- reaction Ti(N(CH3)2)2(Cp)* → Ti(N(CH3)2)(Cp)* + N(CH3)2* on N/Ti-terminated TiN(100): optB88-vdW//rev-vdW-DF2 (remark: the same calculation in rev-vdW-DF2 missed its lab check) barrier height from the adsorbed reactant to the transition state 1.28 eV
- elementary step CHC* + * → C2* + H* on C54-TiSi2(111) with Si termination: r2SCAN+rVV10//rev-vdW-DF2 (remark: the same calculation in rev-vdW-DF2 missed its lab check; the surface itself rearranges) barrier height from the adsorbed reactant to the transition state 1.29 eV
- elementary step SiBr2I* + * → SiBrI* + Br* on tetragonal WSi2(112) with Si termination: RPBE//rev-vdW-DF2 (remark: the saddle is mainly another motion than the bond's breaking) barrier height from the adsorbed reactant to the transition state 0.39 eV
- the reaction RuCl2(CO)2* → RuCl2(CO)* + CO* on Ru(0001) precovered with 4.9 I per nm², 1.02 nm² cell: optB88-vdW//rev-vdW-DF2 (remark: the same calculation in rev-vdW-DF2 missed its lab check on clean surfaces' barriers; the barrier may be too low, as DFT didn't follow the whole path) barrier height from the adsorbed reactant to the transition state 0.79 eV, E_TS − E(separately adsorbed products) 1.91 eV
- dissociation of adsorbed CH3CH2C into adsorbed CH3CHC and H on the Al/Sc-terminated Al3Sc(111) surface: r2SCAN+rVV10//rev-vdW-DF2 (remark: the same calculation in rev-vdW-DF2 missed its lab check) barrier height from the adsorbed reactant to the transition state 0.50 eV
- reaction SiO* → O* + Si* on Ru/Si-terminated CsCl-type RuSi(110): r2SCAN+rVV10//rev-vdW-DF2 (remark: the same calculation in rev-vdW-DF2 missed its lab check; a pose that displaces a surface atom is lower) barrier height from the adsorbed reactant to the transition state 0.90 eV
- the reaction CH3C(CH)O* → CH3C(C)O* + H* on Al-terminated RuAl(100): rev-vdW-DF2 (remark: this method missed its lab check; a much lower path may exist) barrier height from the adsorbed reactant to the transition state 1.46 eV
- elementary step Al(CH3)ClI* + * → AlClI* + CH3* on Al-terminated Al3Ta(110): rev-vdW-DF2 (remark: this method missed its lab check; the saddle has no imaginary mode on a rigid slab) barrier height from the adsorbed reactant to the transition state 0.75 eV, E_TS relative to the gas-phase reactant -1.36 eV
- decomposition of surface-bound CH3OH to surface-bound CH3O and hydrogen adatom on Mo(111): r2SCAN+rVV10//rev-vdW-DF2 (remark: the same calculation in rev-vdW-DF2 missed its lab check) barrier height from the adsorbed reactant to the transition state 0.49 eV, E_TS relative to the gas-phase reactant -0.54 eV
- reaction Al(dmap)* → Al* + dmap* on Al-terminated θ-CuAl2(001), dmap: 1-dimethylamino-2-propoxide: r2SCAN+rVV10//rev-vdW-DF2 (remark: the same calculation in rev-vdW-DF2 missed its lab check; DFT didn't follow the whole path) barrier height from the adsorbed reactant to the transition state 1.08 eV
- SiF3CH3(ads) → CH3(ads) + SiF3(ads) on W(110): RPBE//rev-vdW-DF2 (remark: DFT didn't follow the whole path; the reactant is unbound in this method, so this means little) barrier height from the adsorbed reactant to the transition state 1.01 eV
- HF(a) → F(a) + H(a) dissociation step on the Cu(111) facet: RPBE//rev-vdW-DF2 barrier height from the adsorbed reactant to the transition state 1.07 eV, E_TS relative to the gas-phase reactant 1.05 eV
- surface reaction HCO_ads → CH_ads + O_ads on Ir(111) with 7.8 × 10¹⁴ cm⁻² of preadsorbed O, slab area 1.03 × 10⁻¹⁴ cm² per cell: RPBE//rev-vdW-DF2 barrier height from the adsorbed reactant to the transition state 1.96 eV, E_TS − E(separately adsorbed products) 0.94 eV, E_TS(covered) − E_TS(clean), both relative to the gas phase 1.33 eV
- reaction TaCp2* → Ta(Cp)* + (Cp)* on Si-terminated TaSi2(10-12): optB88-vdW//rev-vdW-DF2 (remark: the same calculation in rev-vdW-DF2 missed its lab check; the surface itself rearranges; the barrier may be far too high, as the path may not begin at the reactant's lowest pose) barrier height from the adsorbed reactant to the transition state 0.41 eV
- dissociation of adsorbed CH3 into adsorbed CH2 and H on Mo/N-terminated β-Mo2N(001): r2SCAN+rVV10//rev-vdW-DF2 (remark: the same calculation in rev-vdW-DF2 missed its lab check) barrier height from the adsorbed reactant to the transition state 0.72 eV
- the reaction Rh(CH2CHCH2)(CO)* → Rh(CH2CHCH2)* + CO* on Al/Rh-terminated RhAl(110): optB88-vdW//rev-vdW-DF2 (remark: the same calculation in rev-vdW-DF2 missed its lab check) barrier height from the adsorbed reactant to the transition state 0.75 eV